Formula  Symmetry  Method  Result
TlCuMnSe₂  I-4m2  DFT (r2SCAN)  sizes of spin moments (with spin-orbit coupling, Mn) 4.06 μB
CuAu2F8  P-1  r²SCAN+U+rVV10  field gradient Vzz (Cu) 23.5 ×10²¹ V/m²; field gradient's asymmetry (Cu) 0.68; quadrupole coupling size (Cu) 125 MHz; highest NQR line (Cu) 67.3 MHz